With DFT-r2SCAN, we obtain for Ta4VW5 [P4/mmm, no. 123] an absorption of a small sphere in water (400 to 700 nm) of 13 μm²/μm³ and an absorption of a small sphere in water (700 to 1350 nm) of 4.8 μm²/μm³.